Simulation summary

hydroxyl-terminated beta-Ga2O3 (010) surface carrying 5.8 OH/nm² at terminal sites and 5.8 OH/nm² at bridging sites, surface Ga atom (bonded to 5 O, and to N of the adsorbate; 1.6 Å below the adsorbate-free surface's top heavy atom) beside the adsorbed product of the step O-H* + ZrCp(NMe2)3 → O-Zr(C5H5)(NMe2)2* + HNMe2, at a coverage of 0.73/nm²; r2SCAN ΔSCF on r2SCAN+rVV10 geometries (remark: its lab check passed, but had no case like this; its calibration, in a metal, may not carry over; the product may have lower forms); Ga 2p3/2 BE (vs. E_vac of the adsorbate-free surface, one-point calibration to experiment): 1122.22 eV
amorphous In-Ga oxide (In:Ga = 2:1), Ga atom (bonded to 6 O; to 5 O without the defect; 2.58 Å from the defect) at two interstitial H from a split H2 (charge 0; as one H on metal and a hydroxyl; the metals nearest to either H are In at 1.8 Å, Ga at 2.6 Å, In at 2.7 Å, In at 2.7 Å and In at 2.8 Å); DFT-r2SCAN (remark: such values missed their lab check; a learned potential made the glass); gallium-71 quadrupolar coupling C_Q: -11.3 MHz; quadrupole asymmetry parameter η: 0.80